Simulation summary

crystal, space group, case, theory, remark, result
HfSiO₄, #141, "C substitutional on Si, with the pure elements as reservoirs", rev-vdW-DF2 with HSE06 band edges, not checked against measurements, formation energy ΔE_f with the Fermi level at the center of the bandgap 5.71 eV; favoured charge state with the Fermi energy at the middle of the band gap 0.00 e
SnO₂ (P42/mnm) doped on the Sn site at an atomic ratio Sb/(Sb+Sn) of 6.25% (1.7×10²¹ cm⁻³), -, "periodic array of neutral dopants, at the undoped r2SCAN lattice, no spin-orbit coupling", TASK on r²SCAN geometries, the same calculation in HSE06 missed its lab check, Fermi level relative to the valence band maximum 3.849 eV; absorption-edge blueshift 1.434 eV; conduction-electron optical mass m_opt 0.454 m0; unscreened plasma frequency 2.29 eV
amorphous hydrogenated silicon carbide (a-SiC:H) containing 42 at.% hydrogen (Si₄₀C₄₄H₆₀ model), -, "one Cl2 molecule, at one cell's lowest site, centred 2.26 Å from the nearest atom of the undisturbed glass, closest contact Cl to H 2.22 Å, at rest", r²SCAN+rVV10, "the glass is a bond-switching model; for the intact gas, which may also react with the glass", "ω_harm of the guest (highest mode, fixed host) 370 cm⁻¹; 2nd highest harmonic vibrational wavenumber of the guest in the rigid glass 210 cm⁻¹; 3rd highest harmonic normal-mode frequency of the gas species with the glass network fixed 170 cm⁻¹; 4th highest guest harmonic frequency in the frozen-host approximation 160 cm⁻¹; 5th highest guest harmonic frequency in the frozen-host approximation 140 cm⁻¹; 6th highest guest harmonic frequency in the frozen-host approximation 100 cm⁻¹"
4H-SiC, -, "Au substitutional on Si, on the 2b site with 4 C neighbours at a mean 1.89 Å", r²SCAN with HSE06 band edges, "spin-orbit coupling matters here, and is left out; less sure for a partly filled d or f shell; an unsure finite-size correction; the host's gap may be too narrow", (2-/3-) CTL above the VBM 2.81 eV; (2-/3-) CTL below the CBM 0.32 eV
calcium–rubidium neutral-atom pair in isolation, -, "lowest electronic state found, classical scattering by the repulsive part of the potential, by centre-of-mass energy", scalar-relativistic r²SCAN, not checked against measurements, σ_m at 100 eV 4.50 Å²; σ_m at 300 eV 2.57 Å²; σ_m at 1000 eV 1.24 Å²; σ_m at 3000 eV 0.596 Å²
a Si dangling bond (backed by three O) near the interface of SiO2 on Si0.75Ge0.25(001) strained to Si, -, "3.6 Å into the amorphous SiO2 from interface 2, total charge 0, reaction: Si-H + HF → Si-F + H2", HSE06 hybrid DFT, one path at one site in one model; the products have a lower arrangement; not checked against measurements, barrier height for the reverse reaction 2.58 eV; reaction energy ΔE_r (E_FS − E_IS) -0.85 eV
Co, #194, "N–vacancy complex, ferromagnetic, N next to 5 Co", PBEsol on rescaled RPBE geometries, not checked against measurements, "ZPE-uncorrected E_bind(N_i–vacancy) with attraction taken as positive 0.54 eV; vacancy trapping energy of interstitial nitrogen (ZPE from RPBE, positive if trapping is favorable) 0.55 eV"
unsupported (001) nanosheet comprising 6 cationic layers of antipolar Pbca-ZrO₂, -, "indexed on a 10.1 × 5.3 × 5.1 Å cell, with 2 H2O taken up on each face per 53 Å² cell", PBEsol on r²SCAN+rVV10 geometries, not checked against measurements, "ΔE vs. bulk m-phase (P21/c) and free H₂O at 0 K 162.7 meV per cation; relative energy of the parent bulk polymorph, referenced to bulk monoclinic P21/c 41.0 meV per cation"
the gas-phase reaction Cu(OEt) → Cu(OH) + C2H4, -, -, ωB97M(2)//PBE0-D3(BJ), not checked against measurements, "H_TS − H_reactants at 298 K, single step 228.2 kJ mol⁻¹"
5-layer WS₂ with AbA BcB CaC AbA BcB stacking, -, "sites lettered from the bottom, anions in capitals", rev-vdW-DF2, not checked against measurements, van der Waals gap between the facing atomic planes of layers 1 and 2 from the bottom 3.051 Å; van der Waals gap between the facing atomic planes of layers 2 and 3 from the bottom 3.050 Å; van der Waals gap between the facing atomic planes of layers 3 and 4 from the bottom 3.050 Å; van der Waals gap between the facing atomic planes of layers 4 and 5 from the bottom 3.051 Å
gaseous InFBr⁺, -, cation of: bromofluoroindium, ωB97M-V//ωB97X-D3(BJ), -, spin degeneracy of the electronic ground state 1
adsorbate-free Rh(111), -, "Al atom (in CH3AlCl; bonded to C and Cl, and to 3 Rh of the surface) of reacted AlMe2Cl (split into CH3AlCl (on Rh) and CH3 (on Rh)), coverage 1.01 per nm²", r²SCAN ΔSCF on r²SCAN+rVV10 geometries, not checked against measurements; other products may be lower, "Al 2p3/2 core-level shift with respect to Al bound to 2 C and Cl in gaseous dimethylaluminum chloride, after addition of the adsorbate-free surface work function -2.70 eV; initial-state part of the Al 2p3/2 shift (relative to Al bonded to 2 C and Cl in gaseous AlMe2Cl, after adding the adsorbate-free surface's work function) 0.44 eV; final-state (screening) part of the Al 2p3/2 shift (relative to Al bonded to 2 C and Cl in gaseous AlMe2Cl, after adding the adsorbate-free surface's work function) -3.14 eV"
bare Mo(110), -, "C atom (bonded to 2 H, O and C) of intact adsorbed SiMe3(OEt), coverage 0.89 per nm²", r²SCAN+rVV10, -, shortest C-H bond distance 1.09 Å; longest C–H bond length 1.10 Å; length of the C–O bond 1.45 Å; C–C bond length 1.51 Å; perpendicular height above the outermost heavy atom of the adsorbate-free substrate 3.0 Å
dissociation of gaseous RuH(PF₃)₃ into RuH(PF₃)₂ and PF₃, -, -, B2GP-PLYP-D3(BJ)//ωB97X-D3(BJ), not checked against measurements, bond dissociation energy D_0 1.82 eV
dissociation of gaseous Mo(OAc)₂ into Mo(OAc) and OAc, -, -, PBE0-D3(BJ)//ωB97X-D3(BJ), not checked against measurements, bond dissociation energy D_0 5.27 eV
Nb(110) with one Nb atom 2.2 Å below the surface replaced by P, -, -, rev-vdW-DF2, -, perpendicular height of phosphorus measured from the outermost atoms of the clean surface -2.55 Å; P off-centering distance 0.30 Å; nearest-neighbor P–Nb distance 2.65 Å; QTAIM charge of P -1.22 e; greatest distance moved by a host atom 0.25 Å
diamond cubic Si, -, "interstitial Fe atom, in the growth that favours it most, with chemical potentials relative to the elements of -0.84 eV for Fe", r²SCAN with HSE06 band edges, a lower state may be missing; the defect may not keep this charge in a larger cell, E_form at the VBM (q = -1) 3.95 eV
"silanol-terminated SiO₂ (α-cristobalite, (101) face) with 4.9 single ≡Si–OH sites per nm²", -, "C atom (in C6H19HfN4; bonded to 3 H and N; one of 2 alike) of the adsorbed product of the step O-Hf(NEtMe)3* + N2H4 → O-Hf(NEtMe)2(NHNH2)* + HNEtMe (earlier: Hf(NEtMe)4 binds at O-H and loses NEtMe as HNEtMe), coverage 0.61 per nm²", PBEsol ΔSCF on r²SCAN+rVV10 geometries, "its lab check passed, but had no case like this; the product may have lower forms", "C 1s core ionization energy (relative to the vacuum level of the surface with no adsorbate, calibrated using one experimental peak) 290.85 eV"
dissociation of adsorbed SiClF into adsorbed SiCl and F on the Si/Ti-terminated Ti₅Si₃(0001) surface, -, -, r²SCAN+rVV10//rev-vdW-DF2, "not checked against measurements; run without spin, with rev-vdW-DF2's change with spin added; the program warned about an electronic state", energy of reaction with all species adsorbed separately -0.66 eV
H_i point defect near the interface of a-Al₂O₃ on a-InGa₃Zn₂O₈, -, "0.6 Å into the amorphous InGa3Zn2O8 from interface 1, bonded to 1 O at charge +1, bonded to 1 Zn at charge -1", HSE06 hybrid DFT, one site in one model; one charge is only metastable; the glass itself may hold the carrier; this method missed its lab check, +1/-1 CTL referenced to the VBM of amorphous InGa₃Zn₂O₈ 3.54 eV; energy from the +1/-1 transition level up to the amorphous InGa₃Zn₂O₈ CBM -0.68 eV; +1/-1 CTL referenced to the VBM of amorphous Al₂O₃ 3.28 eV; energy from the +1/-1 transition level up to the amorphous Al₂O₃ CBM 2.15 eV
gas-phase reaction ZnMe(NEt2) → ZnMe(NHEt) + C2H4, -, -, transition-state theory on ωB97M-V//PBE0-D3(BJ), not checked against measurements, log10 of the HPL rate constant k∞ in s⁻¹ at 200 °C -16.1; log10 of the HPL rate constant k∞ in s⁻¹ at 300 °C -10.9; log10 of the HPL rate constant k∞ in s⁻¹ at 400 °C -7.2
interstitial C at the metastable form of the coincidence interface of C54 TiSi2(001) with N-terminated TiN(111), -, "one solute atom per 1.38 nm², matched at 7:19 surface cells, rotated by 4.2°, TiN strained by -3.1% and -3.6%, with a the shortest axis and c the longest", r2SCAN meta-GGA, "this method missed its lab check; an idealized interface, with no sites tried inside the TiN; the clean interface may be only metastable; the fracture surfaces are metastable; the host has moments that may be an artifact; the conductor would break within itself first", "free-surface minus interface segregation energy per solute atom (Rice-Wang, negative = embrittling), with the solute on the TiN fracture surface 0.03 eV; change in interfacial work of separation ΔW_sep per area, solute on the TiN side after fracture 0.00 J m⁻²"
bixbyite In₂O₃, -, "complex formed by a F substitutional on O and a Mg substitutional on In, charge +1, spin 1/2, on the In site with 6 O at a mean 2.18 Å, about C1 symmetry, nucleus: O with 2 In at 2.19 to 2.29 Å and 1 Mg at 2.22 Å, with the most spin", HSE06 hybrid DFT, -, isotropic ¹⁷O hyperfine constant A_iso -43.4 MHz; ¹⁷O axial hyperfine parameter b with A∥ = a + 2b -120 MHz; C_Q(¹⁷O) -14.1 MHz; η_Q 0.15; atomic spin population (Voronoi partitioning) 0.810 electrons; PAW-sphere s spin population of the atom 0.011 electrons
gas-phase reaction Al(MeCp)I2 → AlI2 + MeCp, -, -, r²SCAN-D4//PBE0-D3(BJ), not checked against measurements, enthalpy change for the reaction at 298 K 293.7 kJ mol⁻¹
surface reaction CHC* + O* ⟶ C2* + OH* on the Ru(0001) slab, -, -, rev-vdW-DF2, this method missed its lab check, E_a relative to separately adsorbed reactants 2.16 eV
zinc–cadmium neutral-atom pair in isolation, -, "lowest electronic state found, relative to the separate atoms", scalar-relativistic CCSD(T), not checked against measurements, interatomic potential at 0.9 Å 259.1 eV; interatomic potential at 1 Å 167.0 eV; interatomic potential at 1.1 Å 106.9 eV; interatomic potential at 1.2 Å 68.05 eV; interatomic potential at 1.3 Å 43.96 eV; interatomic potential at 1.4 Å 28.82 eV
fluorinated m-HfO₂(1̄11) at a coverage of 18.3 F atoms nm⁻², -, "surface O atom (bonded to 3 Hf; 4.7 Å below the adsorbate-free surface's top heavy atom; one of 3 alike) beside intact adsorbed aniline, coverage 0.76 per nm²", r²SCAN on r²SCAN+rVV10 geometries, "the surface is metastable, as it has a lower form; a bond of the surface opens", "ground-state Bader charge of O -1.27 e; Bader atomic charge q(O) in the core-hole final state, hole charge counted -0.77 e; range of initial-state O 1s core-level shifts among like atoms (max − min) 0.24 eV"
AlF_ads on iridium (111), -, -, detailed balance with unit sticking on RPBE//rev-vdW-DF2, the same calculation in rev-vdW-DF2 missed its lab check on binding energies, log10 of the thermal desorption rate constant k_des in s⁻¹ at 200 °C -15.4; log10 of the thermal desorption rate constant k_des in s⁻¹ at 300 °C -10.0; log10 of the thermal desorption rate constant k_des in s⁻¹ at 400 °C -6.2
a-InGaZnO₄ at a low density of 4.75 g/cm³, -, "O atom (bonded to 2 In, 1 Ga and 1 Zn; 3.03 Å from the defect) at an O vacancy (charge 0; the missing O was bonded to 2 In and 1 Ga; nearest metals Ga at 1.9 Å, In at 1.9 Å, In at 2.4 Å, Zn at 3.3 Å and Zn at 3.4 Å)", r2SCAN meta-GGA, such values missed their lab check; a learned potential made the glass; the structure isn't a minimum in HSE06, ¹⁷O quadrupole coupling constant (C_Q) -2.29 MHz; asymmetry parameter η of the electric field gradient tensor 0.38
the aqueous cleavage of the Si-O bond of SiF3-OSi(OH)3 (a cluster model of SiO2) by HF with acetic acid, -, "3 further explicit waters, etchant at 1 mol/L, its parts already together, associative path", r²SCAN-D4/SMD//B3LYP-D4, this method missed its lab check, "overall free-energy barrier ΔG‡ (25 °C, largest climb from the reactants or any earlier minimum) 19.4 kJ mol⁻¹; per-bond log10 TST rate (rate in s⁻¹) for 1 M preassociated etchant at T = 25 °C 9.4"
"substitutional Y on the Zr site in the TiN(001)/m-ZrO₂(010)/TiN(001) MIM stack, O-rich by 5.5 per nm²", -, "2.9 Å from the electrode's outer plane at interface 1, at a site bonded to 7 O, 9.2×10¹³ per cm²", HSE06 hybrid DFT, one site in one model, "electron transfer to the electrode from the defect (QTAIM/Bader), number of electrons -0.41; Bader partial charge of Y 2.27 e"
phosphorus-doped oxide (PSG) with 1 P per 8 Si (Si₃₂P₄O₇₄ cell), -, "one CO molecule, at one cell's bottleneck, centred 2.21 Å from the nearest atom of the undisturbed glass, closest contact O to O 2.53 Å", r²SCAN on r²SCAN+rVV10 geometries, not checked against measurements; the glass is a bond-switching model, "activation energy for permeation, from the gas phase to the top of the easiest path through the glass 0.97 eV; diffusion barrier (highest point on the lowest-barrier path through the glass, relative to the lowest-energy site) 1.09 eV"